Computed values

Q: What does r²SCAN ΔSCF on r²SCAN+rVV10 geometries give for a C atom (in C3H8O2V; bonded to 3 H and C; one of 2 alike) of the adsorbed product of the step O-VO(OiPr)2* → O-VHO(OiPr)* + Me2C=O (earlier: VO(OiPr)3 binds at O-H and loses OiPr as iPrOH) on low-cristobalite SiO<sub>2</sub> (101) facet terminated by single silanols at 4.9/nm² (coverage 0.61 per nm²) (remark: not checked against measurements; the product may have lower forms)?
A: The core-level C 1s binding-energy shift (relative to C bonded to 3 H and C in gaseous VO(OiPr)3) is -0.04 eV, the initial-state part of the C 1s shift (relative to C bonded to 3 H and C in gaseous VO(OiPr)3) is 0.55 eV and the final-state (screening) part of the C 1s shift (relative to C bonded to 3 H and C in gaseous VO(OiPr)3) is -0.59 eV.